Calculated properties

formula	system	theory	r(In-O), bond formed, in the product geometry [Å]
AlN(10-10) surface with every top-layer Al capped by one OH and every top-layer N capped by one H	reaction O-H* + InMe3 → O-InMe2* + CH4 (first ligand exchange), cell cross-section 0.93 nm² parallel to the surface	r²SCAN+rVV10	2.32